Within PBEsol, trigonal Al3 Ga2 In1 P6 in P3m1, trigonal is found to have a formation enthalpy of -0.43 eV per atom.

Within RPA@r2SCAN, rhombohedral I2 K1 Tl1 in R$\bar{3}$m, rhombohedral is found to have a formation enthalpy of -1.35 eV per atom.